Computed values

- Pt/Rh(111) (single adatom): PBEsol distance to the nearest Rh atom (at the easiest hop's saddle) 2.46 Å, height above the clean surface's outermost atom (at the easiest hop's saddle) 1.99 Å, Bader charge (at the easiest hop's saddle) -0.22 e, magnitude of its Hirshfeld spin moment (at the easiest hop's saddle) 0.00 μB